Simulation summary

PET-MAD-S 1.6 (machine-learned potential) predicts that ordered InTe0.5S0.5 in Fmmm, #69 (+2% biaxial strain in the (100) plane) has an energy relative to the unstrained cell of 2.774 meV/atom and a mean in-plane stress, positive in tension of 0.708 GPa.